Calculated properties

Sn₂GeS₆ [P3̄1m], carriers: electrons, per-atom: 0.05
functional: DFT-r2SCAN
superconducting temperature with 0.05 electrons per atom in r2SCAN: 6.5 K
superconducting temperature by anisotropic theory with 0.05 electrons per atom in r2SCAN: 6.5 K
electron-phonon coupling λ with 0.05 electrons per atom in r2SCAN: 0.67
logarithmic mean energy of the phonons that couple with 0.05 electrons per atom in r2SCAN: 18.5 meV

GaSiAsSe [R3m], carriers: holes
functional: PBEsol, with HSE06's band energies
hole mobility from full matrix elements, along the best axis: 690 cm²/(V s)
hole mobility in the basal plane: 140 cm²/(V s)
hole mobility along c, where the crystal is tetragonal, trigonal or hexagonal: 690 cm²/(V s)
weighted hole mobility, the mobility times the density-of-states mass to the power 3/2: 110 cm²/(V s)
momentum relaxation time of holes: 57 fs
size of the Seebeck coefficient with 10¹⁸ holes per cm³, by that model: 360 μV/K

MoFeO₃ [R3̄]
functional: r2SCAN+U
magnetic moment: 0.00 μB/atom

In₄CdAg₃ [Amm2]
functional: r2SCAN+rVV10
volume: 21.0 Å³/atom

ScSbTe₃(011̄2) slab [R3̄]
functional: r2SCAN+D4
surface energy: 0.30 J/m2

Mg2PbN [R-3m], (10-17) surface
functional: DFT-r2SCAN
remark: perhaps lowered by a distortion
surface energy: 0.70 J/m2

Ti₅ON₄ [I4/m], spin-orbit: if heavy
functional: linear response in r2SCAN
electron-phonon coupling λ: 0.74

Rb2HfO3 [P21], (10-2) surface
functional: DFT-r2SCAN
surface energy: 0.55 J/m2

BeGaB [F-43m], temperature: 300
functional: Boltzmann equation in the hybrid HSE06
mean lattice thermal conductivity in HSE06 at 300 K: 20.0 W/(m K)
lattice thermal conductivity in its worst direction at 300 K by the Boltzmann equation in HSE06: 19.92 W/(m K)
ratio of the best direction's lattice thermal conductivity to the worst's at 300 K by the Boltzmann equation in HSE06: 1.00
mean width of the phonons, as a share of their frequency, at 300 K by the Boltzmann equation in HSE06: 1.60 %
share of the lattice thermal conductivity that is tunnelling between modes at 300 K by the Boltzmann equation in HSE06: 2.00 %

WTe₃O₉ [P6₃]
functional: r2SCAN+rVV10
formation energy: -1.45 eV/atom

InAuTi [F4̄3m], temperature: 600, bands: hse06, carriers: electrons, doping: 19
functional: strained cells' stresses (r2SCAN)
longitudinal modulus, as AMSET was given it: 181 GPa

LaAsSe [Pnma]
functional: DFT-HSE06
computed band gap: 0.93 eV